First-principles data

With Meep, on r2SCAN with the gap of VASP's G₀W₀@r2SCAN, we obtain for alpha-iron(III) oxide (#167) (gap: G0W0, wavelength: 193, period: 100, width: 30, height: 150) a WGP ER (λ = 193 nm) of 20.0 dB and a TM transmittance of the wire-grid polarizer at 193 nm of 27 %.
Calculations on Ti5O8 (#8) with r2SCAN yield a calculated E_gap of 0.0 eV.
With DD-r2SCANH with spin-orbit coupling, we obtain for ordered Ge0.5Si0.5C (#26) an excess of the smallest direct bandgap over the fundamental bandgap at the DD-r2SCANH level of 0.49 eV.
With r2SCAN+rVV10, we obtain for ordered CaSn0.5Ge0.5Te2 (#74) a mean atomic volume of 31 Å3/atom.
Calculations on SiOS (#217) with a learned potential, Reuss's bound at 300 K, on a structure that the potential relaxed and DFT didn't yield a Reuss-averaged bulk modulus BR at 300 K (ML potential) of 13.9 GPa.
With r2SCAN, we obtain for LiAlGe2Si5As2 (#156) a ΔEf of -0.2 eV per atom.
Calculations on MgSb2I2 (#160) (temperature: 600, bands: hse06, carriers: electrons, doping: 19) with strained cells' levels (r2SCAN, without spin-orbit coupling) yield a conduction-band deformation potential of 2.7 eV.
Calculations on ordered Mg0.5Zn0.5Te (#122) with r2SCAN with the gap of HSE06, with independent particles yield an Im(ñ) of the film at 633 nm of 0.00 and a film refractive index at 633 nm of 2.65.